DFT results

Pb3 Se1 Sn2 Te4 (I4mm), -1.2% uniaxial deformation along [100]
functional: r2SCAN+rVV10
remark: doubtful: the gap is so narrow that the bands may be crossed or inverted
computed direct band gap: 0.255 eV

Al2 In3 P4 Sb1 (R3m)
functional: r²SCAN
formation enthalpy: -0.40 eV atom⁻¹

Bi2 Sn1 Zn1 (I-42d), +1.5% uniaxial deformation along [001]
functional: PET-OMat-S (machine-learned potential)
volume: 36.5 Å^3/atom

Se3 Sn1 Sr2 (P-3m1)
functional: r²SCAN
formation enthalpy: -1.69 eV atom⁻¹